First-principles data

Crystal	Space group	Functional	Result
tetragonal ordered W₀.₅Mo₀.₅Si₂	P4/mmm, No. 123	GGA-PBEsol	density of states within about 0.2 eV of the Fermi level 0.086 states/eV per atom; Drude plasma energy (mean over directions) 2.552 eV; Drude plasma energy (in the basal plane) 2.382 eV; Drude plasma energy (along c) 2.862 eV; resistivity times mean free path, ρλ (mean over directions) 50.04 10⁻¹⁶ Ω m²; resistivity times mean free path, ρλ (in the basal plane) 55.54 10⁻¹⁶ Ω m²
TiNbCN	P-3m1	HSE	density of states within about 0.2 eV of the Fermi level 0.200 states/eV per atom